First-principles data

| Formula | Space group | Case | Method | Remark | Result |
|---|---|---|---|---|---|
| adsorbate-free Co(0001) | - | surface Co atom (bonded to 9 Co, and to N and Si of the adsorbate; 0.2 Å above the adsorbate-free surface's top heavy atom; one of 2 alike) beside reacted SiH(NMe2)3 (split into C6H18N3Si (on Co) and H (on Co)), areal coverage of 1.19 per square nanometer | r2SCAN ΔSCF on r2SCAN+rVV10 geometries | its lab check passed, but had no case like this; other products may be lower; about the mean of a spin-split line | core-level Co 2p3/2 binding-energy shift (relative to the substrate's own line) 0.00 eV; initial-state part of the Co 2p3/2 shift (relative to the substrate's own line) -0.10 eV; final-state (screening) part of the Co 2p3/2 shift (relative to the substrate's own line) 0.10 eV |
| amorphous In-Ga-O with In:Ga = 1:5 | - | O atom (neighbours Ga at 1.87 Å (which has 4 O), Ga at 1.87 Å (5 O), Ga at 1.99 Å (4 O); 2.54 Å from the defect) at interstitial H (charge -1; as H on metal; nearest metals Ga at 1.6 Å, In at 2.5 Å, Ga at 3.0 Å, Ga at 3.2 Å and Ga at 3.5 Å) | r2SCAN ΔSCF | not checked against measurements; a learned potential made the glass; usually not the lowest form at this charge; without the cell's charged background, about 0.2 eV higher per unit of positive charge | core-level O 1s binding-energy shift (relative to its element's mean in the defect-free film) -0.52 eV |
| free-standing θ-Al2O3(001) slab (C2/m) with 6 cation layers | - | planes indexed in a 11.8 × 2.9 × 5.6 Å lattice, (2×1) surface mesh, loading of 2 NH3/34 Å² on each face | LDA on r2SCAN+rVV10 geometries | not checked against measurements | surface energy (mean of both faces, relative to the crystal and free NH3 at 0 K) 0.2 J/m2; energy relative to the bulk α (corundum, R-3c) phase and free NH3 at 0 K 155.4 meV per cation; energy of the crystal that it was cut from relative to the bulk α (corundum, R-3c) phase 127.8 meV per cation; energy change from the bare film (per NH3 taken up, negative if favorable) -2.650 eV |
| a-InGaZnO (In:Ga:Zn = 3:1:1) | - | O atom (bonded to 2 In and 1 Ga; to 3 In and 1 Ga without the defect; 3.28 Å from the defect) at interstitial H (charge -1; as a hydroxyl; nearest metals In at 2.7 Å, In at 2.7 Å, In at 2.9 Å, In at 3.0 Å and Ga at 3.0 Å) | HSE06 on r2SCAN geometries | such values missed their lab check; a learned potential made the glass; metals trap two of the electrons, and in HSE06 such forms are almost never as stable as charge +1 | quadrupole coupling C_Q of ¹⁷O 6.21 MHz |
| gas-phase dissociative ionization e⁻ + HfF2(NMe2)2 → HfF2(NMe2)⁺ + NMe2 + 2 e⁻ | - | - | ωB97M-V//ωB97X-D3(BJ) | not checked against measurements | thermochemical threshold energy at 0 K 10.85 eV |
| aqueous conversion of [Hf(C4H4O6)(H2O)6]²⁺ (square antiprismatic, singlet, ligand bound by 1 alcohol O and 1 carboxyl O, protonated at alcohol O and carboxyl O) to [Hf(C4H5O6)(OH)(H2O)6]²⁺ (dodecahedral, singlet, ligand bound by 1 carboxyl O, protonated at alcohol O ×2 and carboxyl O) | - | balanced by liquid water; ligand, in any protonation state: L-tartrate | PBE0-D3(BJ)/SMD//B3LYP-D4 with no outer waters | not checked against measurements | standard Gibbs energy change at 25 °C 21.4 kJ/mol |
| diamond cubic Si | Fd-3m | pair made of substitutional S and Ni in an interstitial position (S(Si)–Ni(i)), net spin moment: 0 μB for charge 0, 1 μB for charge -1, metastable defect configuration for charge 0 | r2SCAN meta-GGA | it has rearranged away from the named sites; such values missed their lab check | relaxation energy (charge 0, from the geometry of charge -1) 0.08 eV; Huang Rhys factor (charge 0, from the geometry of charge -1) 3.8; effective phonon energy (charge 0, along the 0/-1 configuration coordinate) 21 meV; relaxation energy (charge -1, from the geometry of charge 0) 0.08 eV; Huang Rhys factor (charge -1, from the geometry of charge 0) 4.0; effective phonon energy (charge -1, along the 0/-1 configuration coordinate) 21 meV |
| cubic ReO3 | - | r²SCAN geometry | PBEsol + Boltzmann transport with a constant mean free path | the same calculation in r2SCAN missed its lab check | ordinary weak-field Hall coefficient at 295 K (negative if electron-like) -2.46 ×10⁻¹⁰ m³/C |
| additional C adatom on Mo(110) already carrying 8.9 C atoms/nm² | - | in-plane cell area 1.12 nm² | rev-vdW-DF2 | the surface itself rearranges; the layer rearranges into a higher form than its reference, and a lower one may exist; the layer has a lower arrangement that the search missed; may include a further rebuilding of the surface | net Bader charge on the adsorbate -1.27 e; work function change on adsorption -0.01 eV; highest harmonic wavenumber of the adsorbate 560 cm-1 |
| a-InGaZnO (In:Ga:Zn = 1:2:1) | - | Ga atom (bonded to 5 O; 3.86 Å from the defect) at an O vacancy holding two H (charge +2; as one H on metal and a hydroxyl; the missing O was bonded to 2 In, 1 Ga and 1 Zn; nearest metals Zn at 2.0 Å, Ga at 2.1 Å, In at 2.5 Å, In at 2.9 Å and Ga at 3.2 Å) | LAK on r2SCAN geometries | such values missed their lab check; a learned potential made the glass | quadrupole coupling C_Q of ⁷¹Ga -12.3 MHz |
| bond scission CH3OH(a) → CH3O(a) + H(a) on Ru(0001) with an ethylbenzene adlayer of 1.3 molecules/nm² | - | 1.59 nm² cell, PhEt: ethylbenzene | harmonic transition-state theory on r2SCAN+rVV10//rev-vdW-DF2 | the same calculation in rev-vdW-DF2 missed its lab check on clean surfaces' barriers; any barrier to entering the layer is left out | log10 of the reaction probability per collision from the gas (300 °C, if the layer doesn't block it) -0.7 |
| dissociative electron attachment to gas-phase GeCl2(OH)2 forming OH⁻ and GeCl2(OH) | - | - | PBE0-D3(BJ)//ωB97X-D3(BJ) | not checked against measurements | thermochemical threshold energy at 0 K 2.50 eV |